First-principles data

Formula, Space group, Case, Method, Remark, Result
niobium disilicide (NbSi2), "P6222, No. 180", "interstitial Si (Si_i), interstitial void site, not a split interstitial, lowest-energy configuration found", r2SCAN + dilute-defect thermodynamics with r2SCAN vibrations, not checked against measurements, "log10 of the equilibrium defect site fraction (per lattice site) at 400 °C, on-stoichiometry -22.4; log10 of the equilibrium defect concentration per lattice site at 400 °C with 0.2 at.% excess Nb -29.7; log10 of the equilibrium defect concentration per lattice site at 400 °C with 0.2 at.% excess Si -15.6"
nickel monoaluminide (NiAl), "Pm-3m, No. 221", Al-on-Ni antisite defect (Al_Ni), RPBE + dilute-defect thermodynamics with r2SCAN vibrations, not checked against measurements, "log10 of the equilibrium defect site fraction (per lattice site) at 400 °C, on-stoichiometry -13.4; log10 of the equilibrium defect concentration per lattice site at 400 °C with 0.2 at.% excess Al -8.4; log10 of the equilibrium defect concentration per lattice site at 400 °C with 0.2 at.% excess Ni -15.9"